r2SCAN ΔSCF on r2SCAN+rVV10 geometries predicts that an O atom (bonded to C, and to Cu of the surface) of intact adsorbed HCOOH on clean Cu2O(111) (coverage 0.81 per nm²) (remark: not checked against measurements; another termination may be more stable; the surface is metastable, as it has a lower form; partly dissociated, with a bond stretched by over 18%; includes a rearrangement of the slab) has an O 1s core-level shift (CLS) from the line of O bound to C in gas-phase HCOOH of -1.08 eV, an O 1s BE shift, initial-state part (reference: O bonded to C in gas-phase HCOOH) of 1.34 eV and an O 1s BE shift due to final-state effects, referenced to O bound to C in HCOOH vapor of -2.42 eV. HSE06 ΔSCF on r2SCAN geometries gives an O atom (neighbours Ga at 1.79 Å (which has 4 O), Ga at 1.89 Å (3 O), Ga at 2.00 Å (5 O); 2.77 Å from the defect) at an O vacancy with one H 3.0 Å away (charge +1; as H on metal; the missing O was bonded to 2 In and 2 Ga; the metals nearest to the vacant site are In at 2.2 Å, Ga at 2.4 Å, Ga at 2.4 Å, In at 2.8 Å and Ga at 3.4 Å) in amorphous In-Ga-O with In:Ga = 1:1 (remark: not checked against measurements; a learned potential made the glass; without the cell's charged background, about 0.2 eV higher per unit of positive charge) a XPS chemical shift ΔEb of the O 1s level relative to its mean in the defect-free film of 0.49 eV. HSE06 ΔSCF on r2SCAN geometries predicts that a vacancy of O next to interstitial H in rutile TiO2 (space group P42/mnm) (charge +1, atom: O with 3 Ti at 1.84 to 2.01 Å, 3.9 Å from the defect) (remark: such values missed their lab check; the H fills the vacancy) has an O 1s binding energy shift with respect to the pristine bulk of 0.24 eV. r2SCAN ΔSCF on r2SCAN+rVV10 geometries gives an O atom (in a molecule with no bond to the surface; bonded to H and C; donating an H bond to O) of intact adsorbed 2,2,6,6-tetramethyl-3,5-heptanedione (enol) on β-Si3N4(0001) with 6.0 NH2 and 6.0 NH per nm² (coverage 0.67 per nm²) (remark: not checked against measurements) a core-level O 1s binding-energy shift (relative to O bonded to H and C in gaseous Hthd) of -0.67 eV, an initial-state part of the O 1s shift (relative to O bonded to H and C in gaseous Hthd) of 0.13 eV and a final-state (screening) part of the O 1s shift (relative to O bonded to H and C in gaseous Hthd) of -0.80 eV. PBEsol ΔSCF on r2SCAN geometries gives the Al-Al pair (AlGa–AlGa) in β-Ga2O3 (space group C2/m) (charge 0, on the Ga site with 6 O at 1.94 to 2.08 Å, atom: O with 2 Ga at 1.87 to 2.09 Å and 2 Al at 1.95 to 2.01 Å, 2.0 Å from the defect) (remark: such values missed their lab check) an O 1s BE shift referenced to the same crystallographic site in the pristine host of 0.08 eV and an O 1s XPS chemical shift vs. the mean of all oxygen sites in the defect-free crystal of 0.19 eV. HSE06 ΔSCF on r2SCAN geometries gives an O atom (neighbours Zn at 1.94 Å (which has 4 O), Zn at 1.95 Å (4 O), Zn at 1.97 Å (4 O), Zn at 2.09 Å (4 O); 2.63 Å from the defect) at interstitial H (charge -1; as H on metal; nearest metals Zn at 1.8 Å, Zn at 1.8 Å, Zn at 2.6 Å, Zn at 2.8 Å and Zn at 2.8 Å) in amorphous Ga-Zn-O with Ga:Zn = 1:5 (remark: not checked against measurements; a learned potential made the glass; usually not the lowest form at this charge; without the cell's charged background, about 0.2 eV higher per unit of positive charge) a XPS chemical shift ΔEb of the O 1s level relative to its mean in the defect-free film of -0.84 eV. PBEsol ΔSCF on HSE06 geometries gives an O atom (bonded to 2 Si at 1.64 to 1.65 Å with an angle of 153°; 3.9 Å from the defect's centre; 0.3 Å into the Si from the interface) at a Si dangling bond (backed by three Si, a model of the Pb1 centre) with added S (charge 0; spin moment 1 μB; 0.3 Å into the Si from the interface) in a stack of SiO2 on Si(001) (remark: atoms' shifts narrowly missed their lab check; one small model of the interface; the mean of any spin-split line) an O 1s CLS vs. the same atom with the defect absent of -0.07 eV. HSE06 ΔSCF on r2SCAN geometries predicts that an O atom (neighbours Ga at 1.88 Å (which has 5 O), Zn at 1.88 Å (4 O), Zn at 1.92 Å (4 O); 3.15 Å from the defect) at interstitial H (charge -1; as H on metal; nearest metals Zn at 1.6 Å, Zn at 1.9 Å, Zn at 2.7 Å, Ga at 2.9 Å and Zn at 3.3 Å) in amorphous oxide with a metal composition of In:Ga:Zn = 1:3:6 (remark: not checked against measurements; a learned potential made the glass; usually not the lowest form at this charge; includes a lasting rearrangement of the glass; without the cell's charged background, about 0.2 eV higher per unit of positive charge) has a XPS chemical shift ΔEb of the O 1s level relative to its mean in the defect-free film of -0.44 eV. r2SCAN ΔSCF gives an O atom (of a hydroxyl; neighbours In at 2.16 Å (which has 6 O), In at 2.32 Å (6 O), In at 2.48 Å (6 O); H at 0.983 Å; 0.98 Å from the defect) at interstitial H (charge -1; as a hydroxyl; nearest metals In at 2.5 Å, In at 2.5 Å, Zn at 2.5 Å, In at 2.8 Å and In at 3.0 Å) in amorphous oxide with a metal composition of In:Ga:Zn = 4:1:1 (remark: a learned potential made the glass; metals trap two of the electrons, and in HSE06 such forms are almost never as stable as charge +1; includes a lasting rearrangement of the glass; without the cell's charged background, about 0.2 eV higher per unit of positive charge) a XPS chemical shift ΔEb of the O 1s level relative to its mean in the defect-free film of 1.11 eV. HSE06 ΔSCF on r2SCAN+rVV10 geometries predicts that an O atom (in C4H13N2OTi; bonded to H and Ti; donating an H bond to O) of the adsorbed product of the step O-Ti(NMe2)3* + H2O → O-Ti(NMe2)2(OH)* + HNMe2 (earlier: Ti(NMe2)4 binds at O-H and loses NMe2 as HNMe2) on amorphous Ta2O5 with 4.7 OH groups/nm² (coverage 0.79 per nm²) (remark: not checked against measurements; one small patch, and a learned potential made the glass; the surface is metastable, as it has a lower form; the product may have lower forms) has an O 1s binding energy shift relative to O bonded to 2 H in gas-phase H2O of -4.22 eV. PBEsol ΔSCF on r2SCAN+rVV10 geometries predicts that an O atom (bonded to Si and Ti of the surface) of reacted SO2 (split into 2 × O (on Si and Ti) and S (on Si and Ti)) on clean C54 TiSi2(001) surface (coverage 0.64 per nm²) (remark: not checked against measurements; the thin slab distorts; the surface is metastable, as it has a lower form; other products may be lower) has an O 1s BE shift (after adding the work function of the surface without adsorbates, reference: O attached to S in SO2 vapor) of -5.99 eV. r2SCAN ΔSCF on r2SCAN+rVV10 geometries gives an O atom (in C4H12NO3Si; bonded to 2 O; accepting an H bond from O) of the adsorbed product of the step O-SiH2(NHtBu)* + O3 → O-SiH(NHtBu)(OOOH)* (earlier: SiH2(NHtBu)2 binds at O-H and loses NHtBu as tBuNH2) on α-cristobalite SiO2 (101) with silanol number αOH = 4.9 nm⁻² (single silanols) (coverage 0.61 per nm²) (remark: not checked against measurements; the product may have lower forms; less sure, as electrons probably drifted into a level that the hole pulls down) an O 1s CLS vs. O bonded to 2 O in gas-phase O3 of -6.26 eV and an O 1s CLS, final-state (screening) term, relative to O bonded to 2 O in gaseous O3 of -1.98 eV. r2SCAN ΔSCF on r2SCAN+rVV10 geometries gives an O atom (in C2H5O; bonded to C, and to Si of the surface) of reacted Si(OEt)4 (split into C6H15FO3Si (with F from the slab, with no bond to the surface) and C2H5O (on Si)) on F/Si(100)-(2×1) (1 ML, one F per dimer atom) (coverage 0.85 per nm²) (remark: not checked against measurements; other products may be lower) a ΔBE(O 1s) vs. O bonded to C and Si in TEOS(g) of -0.26 eV, an initial-state part of the O 1s shift (relative to O bonded to C and Si in gaseous Si(OEt)4) of 1.81 eV and a final-state (screening) part of the O 1s shift (relative to O bonded to C and Si in gaseous Si(OEt)4) of -2.07 eV. PBEsol ΔSCF on HSE06+D3(BJ) geometries predicts that an O atom (bonded to 3 Hf at 1.98 to 2.24 Å; 2.0 Å from the defect's centre; 1.4 Å into the amorphous HfO2 from the interface) at an O vacancy (charge +2; 1.5 Å into the amorphous HfO2 from the interface) in a stack of HfO2 (amorphous) on WSe2 (monolayer) (remark: atoms' shifts narrowly missed their lab check; one small model of the interface; includes a wider rearrangement of the stack) has an O 1s core-electron binding energy shift (ΔCEBE), zeroed at the interior average of the amorphous HfO2 film without the defect of 0.31 eV, an initial-state O 1s CLS vs. the mean line of the defect-free a-HfO2 interior of 0.49 eV and an O 1s binding energy shift arising from final-state effects, relative to the average line inside the amorphous HfO2 in the absence of the defect of -0.18 eV. r2SCAN ΔSCF on HSE06 geometries gives an O atom (bonded to 1 Al at 1.77 Å and 2 Zr at 1.96 to 2.62 Å; 1.5 Å from the defect's centre; 0.3 Å into the amorphous ZrO2 from the interface) at an O vacancy (charge +2; 1.1 Å into the amorphous Al2O3 from the interface) in a stack of amorphous ZrO2 on an amorphous Al2O3 substrate (remark: atoms' shifts narrowly missed their lab check; one small model of the interface) an O 1s core-electron binding energy shift (ΔCEBE), zeroed at the interior average of the amorphous ZrO2 film without the defect of 1.00 eV. r2SCAN ΔSCF predicts that an O atom (of a hydroxyl; neighbours Zn at 2.12 Å (which has 4 O), In at 2.17 Å (6 O), In at 2.30 Å (6 O); H at 0.979 Å; 0.98 Å from the defect) at interstitial H (charge -1; as a hydroxyl; nearest metals Zn at 2.5 Å, In at 2.5 Å, Zn at 2.5 Å, In at 2.9 Å and Zn at 3.1 Å) in amorphous In-Zn-O with In:Zn = 2:1 (remark: a learned potential made the glass; it may ionize in a larger cell; metals trap two of the electrons, and in HSE06 such forms are almost never as stable as charge +1; without the cell's charged background, about 0.2 eV higher per unit of positive charge) has a XPS chemical shift ΔEb of the O 1s level relative to its mean in the defect-free film of 1.34 eV. HSE06 ΔSCF on r2SCAN+rVV10 geometries predicts that an O atom (in C2H7O3Sn; bonded to C and Sn, and to Zn of the surface) of the adsorbed product of the step O-Sn(OMe)3* + H2O → O-Sn(OH)(OMe)2* + MeOH (earlier: Sn(OMe)4 monomer binds at O-H and loses OMe as MeOH) on hydroxylated wurtzite ZnO(0001), with 5.6 bridging OH per nm² (coverage 0.92 per nm²) (remark: not checked against measurements; the slab has an unscreened polarization field; the product may have lower forms) has a core-level O 1s binding-energy shift (relative to O bonded to C and Sn in gaseous Sn(OMe)4) of -2.52 eV. HSE06 ΔSCF on r2SCAN+rVV10 geometries gives an O atom (in C5H7O2; bonded to C, and to 3 La of the surface) of reacted acetylacetone (enol) (split into C5H7O2 (on La) and H (on O)) on clean (0001) surface of hexagonal La2O3 (coverage 0.83 per nm²) (remark: not checked against measurements; other products may be lower; a little less sure, as it converged slowly) a ΔBE(O 1s) relative to gas-phase acacH (O bonded to C) of -1.08 eV. PBEsol ΔSCF on HSE06 geometries gives an O atom (bonded to 1 Si at 1.64 Å and 2 Ga at 1.95 to 2.10 Å; 2.1 Å from the defect's centre; 0.6 Å into the amorphous SiO2 from the interface at the metal face (0001) of Al0.25Ga0.75N) at a Ga dangling bond (backed by three N) (charge +1; 0.7 Å into the Al0.25Ga0.75N from the interface at the metal face (0001) of Al0.25Ga0.75N) in a stack of SiO2 on the polar planes of Al0.25Ga0.75N (remark: atoms' shifts narrowly missed their lab check; one small model of the interface) an O 1s core-electron binding energy shift (ΔCEBE), zeroed at the interior average of the amorphous SiO2 film without the defect of -0.22 eV, an initial-state O 1s CLS vs. the mean line of the defect-free a-SiO2 interior of 1.03 eV and an O 1s binding energy shift arising from final-state effects, relative to the average line inside the amorphous SiO2 in the absence of the defect of -1.25 eV. r2SCAN ΔSCF gives an O atom (neighbours Zn at 1.92 Å (which has 4 O), In at 2.10 Å (5 O), In at 2.25 Å (7 O)) in amorphous In-Zn-O with In:Zn = 1:1 (defect-free, quenched sample 7) (remark: not checked against measurements; a learned potential made the glass) a XPS chemical shift ΔEb of the O 1s level relative to its mean in the defect-free film of -0.30 eV. PBEsol ΔSCF on r2SCAN geometries predicts that an O atom (bonded to 1 B at 1.35 Å, 1 Zr at 1.97 Å and 1 Ti at 2.13 Å; bonded to the added B; 1.7 Å into the monoclinic ZrO2(010) from the electrode's outer plane) at interstitial B (1.2 Å outside the electrode's outer plane) in a stack of monoclinic ZrO2(010) slab contacted on both sides by TiN(001), with a surplus of 5.5 O atoms nm⁻² (remark: atoms' shifts narrowly missed their lab check; one small model of the interface; includes a wider rearrangement of the stack; the shift's zero is unsure by a few tenths of an eV) has a ΔEB(O 1s) with respect to the mean EB 3 to 5.5 Å from the metal in monoclinic ZrO2(010) without the defect of 1.07 eV, an initial-state term of ΔEB(O 1s) relative to the mean EB at 3–5.5 Å from the metal in defect-free monoclinic ZrO2(010) of 0.65 eV and a final-state contribution to the O 1s core-level shift relative to the average line 3 to 5.5 Å from the metal in defect-free monoclinic ZrO2(010) of 0.42 eV. HSE06 ΔSCF on r2SCAN geometries predicts that an O atom (neighbours Ga at 2.00 Å (which has 5 O), In at 2.03 Å (5 O), In at 2.22 Å (6 O); 2.71 Å from the defect) at an O vacancy (charge 0; the missing O was bonded to 2 In and 1 Ga; nearest metals In at 1.7 Å, Ga at 1.9 Å, In at 2.4 Å, In at 3.4 Å and In at 3.4 Å) in amorphous In-Ga oxide (In:Ga = 2:1) (remark: not checked against measurements; a learned potential made the glass; it may ionize in a larger cell) has a XPS chemical shift ΔEb of the O 1s level relative to its mean in the defect-free film of -0.53 eV. HSE06 ΔSCF on r2SCAN geometries gives an O atom (neighbours Ga at 1.80 Å (which has 4 O), Zn at 1.88 Å (3 O), Zn at 1.93 Å (4 O); 2.96 Å from the defect) at an O vacancy holding one H (charge +1; as H on metal; the missing O was bonded to 2 Ga and 1 Zn; nearest metals Zn at 1.9 Å, Ga at 2.0 Å, Ga at 3.1 Å, Zn at 3.3 Å and Zn at 3.5 Å) in amorphous Ga-Zn-O with Ga:Zn = 1:1 (remark: not checked against measurements; a learned potential made the glass; without the cell's charged background, about 0.2 eV higher per unit of positive charge) a XPS chemical shift ΔEb of the O 1s level relative to its mean in the defect-free film of 0.20 eV. r2SCAN ΔSCF on HSE06 geometries predicts that an O atom (bonded to 2 Si at 1.62 Å with an angle of 147°; 3.4 Å from the defect's centre; 2.5 Å into the amorphous SiO2 from the Si/SiO2 interface at the channel's upper face) at a Si dangling bond (backed by two Si and one O) with added NH2 (charge 0; 0.2 Å into the amorphous SiO2 from the Si/SiO2 interface at the channel's upper face) in a stack of (001) silicon with HfO2 over an interlayer of SiO2 (remark: atoms' shifts narrowly missed their lab check; one small model of the interface) has an O 1s CLS vs. the same atom with the defect absent of 0.10 eV.